First-principles data

At the HSE06 hybrid DFT level, the (11-20) surface of BeCdZnTe3 (space group P3m1) (8.5 Å film) shows an ionization energy of 5.80 eV. At the HSE06+D3(BJ) level, a freestanding sheet of InBiSb2Te6 (space group Pm, no. 6) (2-layer) (remark: doubtful) shows an ionization energy of 5.22 eV. According to N12-SX, Sb substituting for Te in a sheet of Mo2SSe2Te (12.5% Sb) (remark: doubtful) has an ionization energy of 5.47 eV. According to DFT-LDA, a freestanding sheet of Mo2STe3 (space group C2/m, no. 12) (4-layer) has an ionization energy of 4.70 eV. At the rMS-RPBEl level, the LuLi2KSb2 (11-20) surface (space group P-3m1, no. 164) (9.2 Å thick film) shows an ionization energy of 3.30 eV. According to optB88-vdW, the CdPb3S4 (1 0 0) surface (space group Imm2, no. 44) (6.1 Å thick film) has an ionization energy of 4.88 eV. At the HSE06 hybrid DFT level, the ZnCd2S2Te (0 1 0) surface (space group Cm, no. 8) (8.3 Å thick film) shows an ionization energy of 6.26 eV. At the DFT-LDA level, the Ga4N2PAs (0 1 0) surface (space group Cm, no. 8) (5.3 Å thick film) shows an ionization energy of 5.41 eV. At the HSE06 hybrid DFT level, the Ag2SrTe2 (0 0 1) surface (space group C2/c, no. 15) (6.8 Å thick film) shows an ionization energy of 5.03 eV. According to HISS, the MgSrGe (1 0 0) surface (space group Pnma, no. 62) (7.8 Å thick film) has an ionization energy of 3.57 eV. At the HSE06 hybrid DFT level, the RbC (0 1 0) surface (space group Pnma, no. 62) (11.7 Å thick film) shows an ionization energy of 3.85 eV. At the DFT (PBEsol) level, the BiAgRb2Cl6 (1 0 0) surface (space group I4/m, no. 87) (3.7 Å thick film) shows an ionization energy of 5.28 eV. At the DFT (PBEsol) level, the (100) surface of In2GaP2As (space group I-4m2) (8.2 Å film) shows an ionization energy of 5.02 eV. According to DFT (PBEsol), the (100) surface of SrInAlTe4 (space group P4/nbm) (12.4 Å film) has an ionization energy of 5.47 eV. According to HSE06 hybrid DFT, the Ti2PbO5 (1 0 0) surface (space group Pmmn, no. 59) (5.6 Å thick film) has an ionization energy of 6.04 eV. At the r2SCAN meta-GGA level, the MgCa2O3 (0 0 1) surface (space group Immm, no. 71) (4.9 Å thick film) shows an ionization energy of 3.16 eV. According to HSE06 hybrid DFT, the VGeO4 (1 1 0) surface (space group I41md, no. 109) (6.6 Å thick film) has an ionization energy of 7.64 eV. At the optB88-vdW level, the ZnCdSeTe (0 1 0) surface (space group Cc, no. 9) (12.9 Å thick film) shows an ionization energy of 5.61 eV. According to r2SCAN meta-GGA, the Zn3CdSe2Te2 (11-20) surface (space group P3m1, no. 156) (10.5 Å thick film) has an ionization energy of 5.53 eV. At the EV93 level, the Cs3BAs2 (1 1 0) surface (space group C2/c, no. 15) (13.5 Å thick film) shows an ionization energy of 2.19 eV. At the DFT (PBEsol) level, a freestanding sheet of HfAg2Cl6 shows an ionization energy of 6.67 eV. At the HISS level, the SnK2Br4 (1 0 0) surface (space group C2/m, no. 12) (12.4 Å thick film) shows an ionization energy of 7.11 eV. According to r2SCAN meta-GGA, the Cu2MgSe2 (11-20) surface (space group R-3m, no. 166) (15.7 Å thick film) has an ionization energy of 4.98 eV. At the HSE06 hybrid DFT level, the HfPbO3 (1 1 0) surface (space group C2/m, no. 12) (14.9 Å thick film) shows an ionization energy of 5.49 eV. According to HSE06 hybrid DFT, the β-PtO2 (0 0 1) surface (6.3 Å thick film) (remark: doubtful) has an ionization energy of 6.18 eV. At the HSE06 hybrid DFT level, a sheet of WMo3Se4Te4 (remark: doubtful) shows an ionization energy of 5.85 eV. At the r²SCAN+rVV10 level, the vacancy-ordered double perovskite TiK2Cl6 (1 1 1) surface (space group Fm-3m, no. 225) (22.5 Å thick film) shows an ionization energy of 7.01 eV. At the r2SCAN meta-GGA level, the PtMnBaO6 (11-20) surface (space group P312, no. 149) (5.1 Å thick film) shows an ionization energy of 6.42 eV. According to r2SCAN meta-GGA, a (11-20)-oriented film of TlLi2AsI6 (roughly 11 angstroms thick, using the ordered phase's crystallographic axes, outermost iodine atoms replaced by chlorine) (remark: doubtful: a label or description may not fit the structure that was computed) has an ionization energy of 6.32 eV. At the HSE06+D3 level, a freestanding sheet of Bi2Te3 (space group R3m, no. 160) (2-layer) shows an ionization energy of 5.42 eV. Experimentally, Bi2Te3 (R-3m) has an ionisation energy of 5.3 eV (photoemission threshold). According to TASK, the (010) surface of Na5Cl4Br (space group C2/m) (6.0 Å film) has an ionization energy of 6.26 eV. At the HSE06 hybrid DFT level, the (010) surface of YSbS3 (space group P21/m) (6.1 Å film) shows an ionization energy of 5.99 eV.